We ran RPBE ΔSCF on r2SCAN+rVV10 geometries on a surface W atom (bonded to 10 W, and to 2 C of the adsorbate; level with the adsorbate-free surface's top heavy atom; one of 2 alike) beside intact adsorbed RuCp2 on W(110) (clean surface) (coverage 0.88 per nm²) (remark: its lab check passed, but had no case like this; partly dissociated, with a bond stretched by over 18%) and found that its W 4f7/2 core-level binding energy relative to E_F (calibrated against one experimental peak) is 31.09 eV and its W 4f7/2 CLS relative to the substrate component is -0.30 eV.
We ran TASK on N in place of O with additional H near the interface of amorphous SiO2 atop amorphous InGaZnO4 in model 2 (3.5 Å into the amorphous InGaZnO4 from interface 2) (remark: one site in one model; a metastable level in HSE06; the glass itself may hold the carrier; the passivant doesn't stay bonded at the defect; includes a wider rearrangement of the stack; an unsure charge correction; its depth differs with its charge; the same calculation in HSE06 missed its lab check) and found that its (+6/+5) charge transition level above the a-InGaZnO4 VBM is 0.41 eV and its (+4/+3) charge transition level above the a-InGaZnO4 VBM is 0.69 eV.
When O-site S in rutile stannic oxide (net spin 1 μB at charge +1 and 0 μB at charge 0) is calculated with DFT-r2SCAN (remark: one charge is never the lowest (negative U)), the generalised configuration coordinate offset ΔQ between the +1 and 0 charge states is 3.14 amu^½ Å and the ΔR_max between charge states +1 and 0 is 0.36 Å.
We ran DFT-r2SCAN on As-site S complexed with Ga-site Cu in zinc-blende gallium(III) arsenide (in its lowest form at each charge) and found that its lowest of the three principal elastic dipole components, charge -1, Fermi level pinned to the VBM (positive = lattice dilation) is -5.0 eV, its elastic dipole tensor, middle principal component, q = -1, E_F at VBM, positive if the defect expands the lattice is -4.7 eV and its highest principal component of the elastic dipole tensor, P_max (charge state -1, Fermi level at the valence band maximum, positive for expansion of the host) is -4.7 eV.
We ran r2SCAN+rVV10 on one Ne atom in a-Al3O3N (at one cell's bottleneck, in a ring of 6 Al, 3 N and 3 O atoms, centred 1.12 Å from the nearest atom of the undisturbed glass, closest contact Ne to Al 2.12 Å) (remark: a learned potential made the glass; bonds of the glass change; the top is approximate, as no saddle converged) and found that its jump length across the barrier is 2.8 Å, its maximum net displacement of a glass atom in the jump over the barrier is 0.6 Å, its single-jump E_a from the less stable side (coarser settings) is 0.22 eV and its energy barrier for that single jump from its lower-energy side at coarser settings is 1.23 eV.
When gallium at the coincidence-lattice interface of copper (111) with the tantalum-terminated (0001) face of WC-type TaN (one solute atom per 0.66 nm², matched at 4:3 surface cells, rotated by 30°, TaN strained by -0.6% and -0.6%) is calculated with RPBE (remark: the same calculation in r2SCAN missed its lab check; an idealized interface, with no sites tried inside the TaN; the conductor would break within itself first), the Rice-Wang ΔW_sep per solute, solute retained on the cleaved Cu surface (< 0 embrittling) is -0.14 eV.
We ran DFT-HSE06 on Cr on Ga's site in zinc-blende GaP (space group F-43m) (in its lowest form at each charge) (remark: not checked against measurements) and found that its lowest of the three principal elastic dipole components, charge -1, Fermi level pinned to the VBM (positive = lattice dilation) is -1.7 eV, its elastic dipole tensor, middle principal component, q = -1, E_F at VBM, positive if the defect expands the lattice is 3.2 eV and its highest principal component of the elastic dipole tensor, P_max (charge state -1, Fermi level at the valence band maximum, positive for expansion of the host) is 3.2 eV.
When the aqueous equilibrium [Sn(C6H5O2)(H2O)2]⁺ ⇌ [Sn(C6H4O2)(H2O)2] + H⁺ (ligand, in any protonation state: catecholate) is calculated with r2SCAN-D4/SMD//B3LYP-D4 with 12 explicit outer waters (remark: the same calculation in ωB97M-V/SMD missed its lab check; the method's mean absolute error on like measurements is 2.6 log units), the acidity constant pK_a at 25 °C is 1.0.
We ran DFT-r2SCAN on an O atom (bonded to 1 In and 3 Zn; 3.83 Å from the defect) at an O vacancy holding one H (charge +1; as H on metal; the missing O was bonded to 4 Zn; nearest metals Zn at 1.8 Å, Zn at 1.8 Å, Zn at 2.0 Å, Zn at 2.4 Å and Zn at 3.1 Å) in non-crystalline In-Zn oxide of metal composition In:Zn = 1:2 (remark: such values missed their lab check; a learned potential made the glass) and found that its electric quadrupole coupling constant C_Q of the O-17 nucleus is -1.82 MHz and its asymmetry parameter of the nuclear quadrupole interaction is 0.71.
We ran DFT-HSE06 on Zn on Al's site next to interstitial Cu in alpha-Al2O3 (space group R-3c) (charge +1, spin 1/2, about C1 symmetry, nucleus: O with 4 Al at 1.93 to 2.08 Å and 1 Cu at 1.96 Å, 1.96 Å from the atom with the most spin) and found that its PAW-sphere p spin population of the atom is 0.065 electrons.
We ran rev-vdW-DF2 on SiH3N(CH3)2 at the Si-terminated (111) surface of CoSi2 precovered by 3.4 acac per nm² (1.49 nm² cell, acac: acetylacetonate) (remark: this method missed its lab check on clean surfaces; the surface itself rearranges; the layer rearranges into a lower form than its reference; an adsorbed state may be short-lived; it may split as it lands; the layer has a lower arrangement that the search missed) and found that its adsorbate binding energy (negative = attractive) is -0.33 eV.
When reacted 2,2,6,6-tetramethyl-3,5-heptanedione (enol) (inserted into a surface Si-N bond) on amorphous Si3N4 with NH2 and NH surface densities of 4.3 and 4.3 nm⁻², respectively (coverage 0.43 per nm²) is calculated with r2SCAN on r2SCAN+rVV10 geometries (remark: one small patch, and a learned potential made the glass; the surface is metastable, as it has a lower form; other products may be lower), the change in the vacuum energy level from the adsorbate-free to the adsorbate-covered surface is 0.19 eV.
When the van der Waals bilayer of monolayer GaSe-type InTe on polar monolayer α-In2Se3-type Ga2Se3 (√3×√3 on 2×2 cells, rotated by 30°, the polar layer strained to fit, the polar layer's dipole towards GaSe-type InTe, which lies on its fourfold side) is calculated with r2SCAN+rVV10 (remark: not checked against measurements), the valence band offset (GaSe-type InTe's edge minus the polar layer's) is -0.666 eV, the valence band edge of GaSe-type InTe relative to the vacuum below the polar layer is -6.910 eV, the conduction band offset (GaSe-type InTe's edge minus the polar layer's) is -0.173 eV and the conduction band edge of GaSe-type InTe relative to the vacuum below the polar layer is -5.045 eV.
When the reaction O-H* + O-SiH(NMe2)2* → (O)2SiH(NMe2)* + HNMe2 (later ligand exchange; following O-H* + SiH(NMe2)3 → O-SiH(NMe2)2* + HNMe2; the grafted Si is bonded to one O of the surface) on dimerized silicon (100)-(2×1) whose dimers each carry one hydrogen atom and one OH group, the latter always on the same side of the row (1.18 nm² cell) is calculated with r2SCAN+rVV10, the saddle-point distance R(H···N) of the bond formed in the reaction is 1.04 Å, the saddle-point distance R(Si···O) of the bond formed in the reaction is 2.26 Å, the saddle-point distance R(O···H) of the bond broken in the reaction is 1.73 Å and the saddle-point distance R(Si···N) of the bond broken in the reaction is 1.90 Å.
When a Hf atom (bonded to 5 O at 1.91 to 2.18 Å and 1 Cl at 2.74 Å; bonded to the added Cl; 2.3 Å into the amorphous HfO2 from the interface) at an O dangling bond (backed by two Hf) with Cl in place of the O (charge 0; 1.0 Å into the amorphous HfO2 from the interface) in a stack of amorphous HfO2/monolayer WS2 stack is calculated with HSE06 ΔSCF on HSE06+D3(BJ) geometries (remark: atoms' shifts narrowly missed their lab check; one small model of the interface; the frozen core made Hf's shifts 21% too large in test molecules), the Hf 4f CLS vs. mean BE inside defect-free a-HfO2 is -0.17 eV.
We ran r2SCAN+rVV10 on HfO2 (polar orthorhombic, No. 29) doped with Ba and Ta on 3.12% and 6.25% of the cation sites respectively (stress-free, one quasi-random Hf29Ta2BaO64 cell) (remark: not checked against measurements) and found that its a-axis lattice parameter is 5.249 Å, its b lattice parameter is 5.038 Å and its c lattice parameter is 5.064 Å.
We ran transition-state theory on PBEsol with r2SCAN+rVV10's prefactor on a single In adatom on monolayer MoTe2 (remark: the same calculation in r2SCAN+rVV10 missed its lab check on barriers; the program warned about an electronic state; only a scale, as the barrier is under 3 kT) and found that its site-to-site jump frequency per path along the easiest direction at 250 °C is 1.1e+11 s⁻¹ and its site-to-site jump frequency per path along the easiest direction at 400 °C is 2e+11 s⁻¹.
When a Ga atom (bonded to 5 O; 3.17 Å from the defect) at interstitial H (charge +1; as a hydroxyl; nearest metals Ga at 2.3 Å, Zn at 2.5 Å, Zn at 2.5 Å, Ga at 2.9 Å and Ga at 3.1 Å) in non-crystalline Ga-Zn oxide of metal composition Ga:Zn = 2:1 is calculated with DFT-r2SCAN (remark: such values missed their lab check; a learned potential made the glass; the sign means little, as η is near 1), the ⁷¹Ga quadrupolar coupling constant C_Q is 21.0 MHz and the asymmetry parameter of the nuclear quadrupole interaction is 0.94.
When the aqueous equilibrium [Ba(C3H3O4)(H2O)8]⁺ ⇌ [Ba(C3H2O4)(H2O)8] + H⁺ (ligand, in any protonation state: malonate) is calculated with ωB97M-V/SMD//B3LYP-D4 with no outer waters and a literature proton hydration energy (remark: this method missed its lab check; the method's mean absolute error on like measurements is 4.1 log units), the acidity constant pK_a at 25 °C is 6.2 and the standard free energy of reaction (ΔG°_r, 25 °C) is 35.1 kJ/mol.
When a V_O–H pair near the orthorhombic Hf0.5Zr0.5O2(100)/amorphous SiO2 heterointerface (3.0 Å into the orthorhombic Hf0.5Zr0.5O2 from interface 1) is calculated with DFT-r2SCAN (remark: one site in one model; a metastable level in HSE06; the passivant doesn't stay bonded at the defect; a nearby site is lower; a lower state of another sort isn't counted; its depth differs with its charge; the same calculation in HSE06 missed its lab check), the ε(+3/+2) − E_VBM (orthorhombic Hf0.5Zr0.5O2) is 3.65 eV.
We ran HSE06 on r2SCAN geometries on a Ga atom (bonded to 4 O; 3.64 Å from the defect) at interstitial H (charge -1; as H on metal; nearest metals Zn at 1.6 Å, Zn at 1.7 Å, Ga at 2.8 Å, Ga at 3.3 Å and Zn at 3.4 Å) in non-crystalline Ga-Zn oxide of metal composition Ga:Zn = 1:1 (remark: such values missed their lab check; a learned potential made the glass; usually not the lowest form at this charge; includes a lasting rearrangement of the glass; the sign means little, as η is near 1) and found that its ⁷¹Ga quadrupolar coupling constant C_Q is -13.2 MHz.
We ran harmonic transition-state theory on optB88-vdW//rev-vdW-DF2 on the reaction HCOOH* + O* → HCOO* + OH* on Ru(0001) precovered with 5.9 O per nm² (1.02 nm² cell) (remark: the same calculation in rev-vdW-DF2 missed its lab check on clean surfaces' barriers) and found that its log10 k_fwd (s⁻¹ per site, unit coverages) at 200 °C is 10.8, its log10 k_fwd (s⁻¹ per site, unit coverages) at 300 °C is 11.2, its log10 k_fwd (s⁻¹ per site, unit coverages) at 400 °C is 11.5 and its log10(k_rev/s⁻¹) at 300 °C, per site at unit coverages is 8.5.
We ran r2SCAN+rVV10 on the reaction H(g) + CH3* → CH2* + H2(g) (abstraction by a radical) at a surface Si atom on otherwise H-covered 4H-SiC(0001) (a neighbouring Si bears H, 0.98 nm² cell) and found that its ΔZPE‡ (transition state minus adsorbed state) is -0.07 eV, its zero-point energy correction to the transition-state energy relative to the separated reactants is -0.04 eV and its zero-point energy correction to the adsorption energy before reaction is 0.03 eV.
We ran DD-PBE0 on HSE06 geometries on F at an interstitial site complexed with Ga-site Al in alpha-gallium(III) nitride (charge 0, spin 1/2, about Cs symmetry, nucleus: Ga with 4 N at 1.94 to 1.95 Å, 1.94 Å from the atom with the most spin, mean of 2 alike) (remark: this charge is never the stable one) and found that its C_Q(⁶⁹Ga) is 18.3 MHz and its N↑ − N↓ in the atom's Voronoi cell is -0.005 electrons.